DFT results

| crystal | space group | theory | result |
|---|---|---|---|
| C2H7Cl2MnNO2 | C2/c | r2SCAN+U+rVV10 | bulk modulus 25 GPa |
| ZnPdSc | Cmcm, orthorhombic | r²SCAN | electrons per atom (filled shells, Sc 3d) 1.9; band centre from the Fermi level (filled shells, Sc 3d) -2.00 eV; electrons per atom (filled shells, Pd 4d) 9.4; band centre from the Fermi level (filled shells, Pd 4d) -3.65 eV; electrons per atom (filled shells, Zn 3d) 10; band centre from the Fermi level (filled shells, Zn 3d) -7.42 eV |